{"compound": "dried a-SiO2 slab with a free OH coverage of 1.4 nm⁻² and strained Si exposed at the surface", "system": "C atom (in C2H6Al; bonded to 3 H and Al; one of 2 alike) of the adsorbed product of the step O-H* + AlMe3 → O-AlMe2* + CH4, coverage 0.69 per nm²", "method": "r2SCAN ΔSCF on r2SCAN+rVV10 geometries", "remark": "not checked against measurements; one small patch, and a learned potential made the glass; the surface is metastable, as it has a lower form; the product may have lower forms", "C 1s binding energy shift relative to C bonded to 3 H and Al in gas-phase trimethylaluminum [eV]": -0.78, "ΔBE_initial(C 1s) vs. C bonded to 3 H and Al in AlMe3(g) [eV]": 0.02, "final-state part of the C 1s binding-energy shift vs. C bonded to 3 H and Al in gas-phase TMA [eV]": -0.80}
{"compound": "single-layer α-In2Se3-structured AlGaSe3 with atomic planes Se/Al/Se/Ga/Se from the bottom up", "system": "the polar form is the one with its fourfold metal below, in a form with sixfold metals and the middle anion centred (AbCaB), on the polar form's lattice", "method": "LDA", "remark": "not checked against measurements", "energy relative to the polar phase [meV per 5-atom cell]": 40.86}
{"compound": "product-complex minimum on the gas-phase potential energy surface for the protolysis Ni(CH2CHCH2)2 + CH3CH2OH → Ni(CH2CHCH2)(CH3CH2O) + CH3CHCH2", "system": "singlet", "method": "r2SCAN-D4//ωB97X-D3(BJ)", "remark": "not checked against measurements", "H(298 K) − ΣH(free reactants, 298 K) [kJ mol⁻¹]": -25.4}
{"compound": "Ru(CO)2 adsorbed on Ru/Si-terminated CsCl-type RuSi(110) precovered with 8.2 SiCl per nm²", "system": "0.97 nm² cell", "method": "r2SCAN+rVV10//rev-vdW-DF2", "remark": "the same calculation in rev-vdW-DF2 missed its lab check on clean surfaces; the surface itself rearranges; the layer rearranges into a higher form than its reference, and a lower one may exist; the layer has a lower arrangement that the search missed; the search may have missed a lower arrangement of the layer; the layer is metastable", "formation energy ΔEf with respect to solid ruthenium and gaseous CH4, H2O and H2 [eV]": 4.39, "ΔE_ads relative to the clean surface (positive = weaker adsorption) [eV]": 0.92}
{"compound": "alpha-alumina", "system": "yttrium-vacancy pair (YAl–VAl), charge 0, spin 1/2, about C1 symmetry, nucleus: O with 3 Al at 1.77 to 1.83 Å, 2.7 Å from the atom with the most spin", "method": "PBEsol on HSE06 geometries", "remark": "a lower, rearranged state exists", "Fermi contact hyperfine coupling a_iso of ¹⁷O [MHz]": -2.23, "anisotropic ¹⁷O hyperfine coupling constant b (A∥ = a + 2b) [MHz]": -5.00, "¹⁷O CQ [MHz]": 3.24, "atomic spin population (Voronoi partitioning) [electrons]": 0.050}
{"compound": "alpha-germanium", "system": "substitutional manganese dopant (MnGe), neutral, 3 unpaired electrons, 1e20 defects/cm³", "method": "HSE06 (partly with r2SCAN force constants) + T-matrix and Boltzmann transport", "remark": "the same calculation in r2SCAN missed its lab check; leaves out scattering by the defect's spin or reorientation; from a small supercell, whose images affect the defect strongly", "mean rate of pure mass-difference scattering of phonons by defects at 0.5 THz [ns⁻¹]": 0.00062, "mean rate of pure mass-difference scattering of phonons by defects at 1 THz [ns⁻¹]": 0.011, "mean rate of pure mass-difference scattering of phonons by defects at 1.5 THz [ns⁻¹]": 0.070, "mean rate of pure mass-difference scattering of phonons by defects at 2 THz [ns⁻¹]": 0.52, "mean rate of pure mass-difference scattering of phonons by defects at 3 THz [ns⁻¹]": 2.4, "mean rate of pure mass-difference scattering of phonons by defects at 4 THz [ns⁻¹]": 1.8}
{"compound": "monoclinic hafnium oxide", "system": "mercury incorporated on the hafnium sublattice (HgHf), charge -1, spin 1/2, about C1 symmetry, nucleus: O with 3 Hf at 2.14 to 2.21 Å and 1 Hg at 2.21 Å, 4.36 Å from the atom with the most spin", "method": "HSE06", "integrated p spin density inside the atomic PAW sphere [electrons]": 0.079}
{"compound": "substitutional nitrogen (N_O) near the interface in an amorphous HfO2-on-InGaZn4O7 stack, both layers amorphous", "system": "6.5 Å into the amorphous InGaZn4O7 from interface 2, at a site bonded to 1 Ga + 1 In + 2 Zn", "method": "HSE06", "remark": "one site in one model; a metastable level; the glass itself may hold the carrier; includes a wider rearrangement of the stack; not converged with the cell's size; an unsure charge correction; this method missed its lab check", "(+4/+3) charge transition level above the a-InGaZn4O7 VBM [eV]": 1.82, "(+4/+3) charge transition level below the CBM of amorphous InGaZn4O7 [eV]": 0.66, "(+4/+3) charge transition level above the a-HfO2 VBM [eV]": 1.85, "(+4/+3) charge transition level below the CBM of amorphous HfO2 [eV]": 3.70, "(+3/+2) charge transition level above the a-InGaZn4O7 VBM [eV]": 1.82, "(+3/+2) charge transition level below the CBM of amorphous InGaZn4O7 [eV]": 0.65}